DFT results

NbTiYO6 [P21/c] by DFT (r2SCAN) -> net magnetization 0.00 μ_B/atom
BeGeN2 [Pmc21], carriers: holes by a thermal average over PBEsol's bands (fitted to HSE06's, with spin-orbit coupling) -> valence-band conductivity effective mass based on HSE06 bands 0.973 m_e